Task: estimate the r2SCAN on r2SCAN+rVV10 geometries result for the reaction Ti-O + HF → Ti-F + H-O of one molecule with one Ti-O bond in amorphous TiO2 (at one 1.88 Å bond picked for a low transition state, with the attacked Ti bonded to 6 O, and the leaving O to 3 Ti at angles of 94° and 131° to the bond) (remark: barely checked against measurements; a learned potential made the glass; probably about 0.2 eV too low, to judge by coupled cluster on molecules; the search is unsure in glasses with a metal; the attacked bond doesn't fully break; a higher saddle may lie on the way).
Answer: transition-state energy (relative to the free gas and the empty glass) 0.06 eV and activation barrier (from the molecule's lowest state beside the bond) 0.27 eV